First-principles data

- Zr₆RuTe₂ in P31m, Se incorporated on the Te sublattice (Se_Te), 1 in every 6 substituted: r²SCAN substitutional energy -0.51 eV
- Ga₃Al₃N₄As₂ in P3m1, Pb incorporated on the Al sublattice (Pb_Al) (next to 3 N), 1 in every 9 substituted: GGA-PBEsol density of states within about 0.4 eV of the Fermi energy 0.097 states/eV per atom
- Li₂SeI₆ in R3̄, two-dimensional (2D) nanosheet, 1L: r2SCAN+D3(BJ) energy of cleavage 0.21 J/m^2
- lithium hexafluoroplumbate(IV) in R3, Ni incorporated on the Li sublattice (Ni_Li) (site 1 of 2), 1 in every 8 substituted: r²SCAN (remark: doubtful: the moment doesn't fit the electron count, so bands are partly filled on this k-mesh) total spin magnetic moment of the cell 2.481 μB, maximum local spin moment 1.743 μB
- Ni₂AgCuIn₂(112̄0) surface in P3m1, 6.5 Å thin film: GGA-PBEsol density of states within about 0.2 eV of the Fermi energy 0.608 states/eV per atom
- 2H-niobium(IV) telluride, neutral interstitial Te (Teᵢ), 24-atom host supercell: r2SCAN+rVV10 density of states within about 0.4 eV of the Fermi energy 0.425 states/eV per atom
- Hf3Ti2Sb3 in P63/mcm, Nb substituting for Ti, 12.5% Nb: HSEsol density of states within about 0.4 eV of the Fermi energy 0.606 states/eV per atom
- SrVCoP₂(100) surface in I4̄m2, 3.8 Å thin film: GGA-PBEsol density of states within about 0.2 eV of the Fermi energy 1.047 states/eV per atom, near-EF spin polarization -4.94 %, maximum local spin moment 1.229 μB